## corundum-type indium oxide (space group #167), W(In) defect, 1 in 12
DFT-r2SCAN results
theoretical width of the largest electronic gap close to E_F: 1.234 eV
theoretical energy separation between the highest filled and lowest empty states: 0.000 eV
measured: undoped In2O3 (corundum type, R-3c): band gap = 3.0 eV (approximate)

## tetragonal Mg3ZnO4 (space group #123), under +1.6% of biaxial strain in the (001) plane
HSE03 results
theoretical width of the largest electronic gap close to E_F: 3.460 eV
theoretical energy separation between the highest filled and lowest empty states: 3.460 eV